DFT results

Compound; Symmetry; System; Theory; Result; measured
tetragonal Ca1 Ga5 Sc4; P4/mmm; (110)-oriented surface, thickness t = 9.5 Å; PET-OMat-S (machine-learned potential); γ_surf 0.94 J m-2; -
monoclinic Cd5 S1 Te4; Cm; neutral H_i defect, supercell size: 30 atoms; LDA; "calculated maximum bandgap in the neighbourhood of the Fermi energy 0.323 eV; calculated energy of the lowest unoccupied state relative to the highest occupied state 0.000 eV"; -
chalcostibite copper antimony disulfide; -; Pd_Sb defect, 1 out of 8; HSE06; "calculated maximum bandgap in the neighbourhood of the Fermi energy 0.544 eV; calculated energy of the lowest unoccupied state relative to the highest occupied state 0.000 eV"; CuSbS2 (Pnma): band gap 1.5 eV (direct, p-type)
triclinic Al2 As1 Ga2 P3; P1; neutral P_As defect (next to 2 Al and 2 Ga), supercell size: 32 atoms; HSE06; "calculated maximum bandgap in the neighbourhood of the Fermi energy 2.125 eV; calculated energy of the lowest unoccupied state relative to the highest occupied state 2.125 eV"; -